Calculated properties

Ba3B6SnGeO16 (P1) / MACE-MPA-0 (machine-learned potential) / mean atomic volume: 12.8 Å³/atom